{"compound": "B2Al2AsPSb2", "space_group": "R3m", "method": "HSE06", "remark": "doubtful: it includes the strain energy of another functional's geometry", "energy of mixing from BAlAsSb and BAlPSb in the R3m structure [meV/atom]": 2.597}